[BEEF-vdW] NaIn₃As₂S₂ (P4̄m2, No. 115): Poisson's ratio (Hill average) = 0.306, longitudinal speed of sound in a polycrystal = 3.858 km/s, transverse speed of sound in a polycrystal = 2.039 km/s, elastic Debye temperature = 220.6 K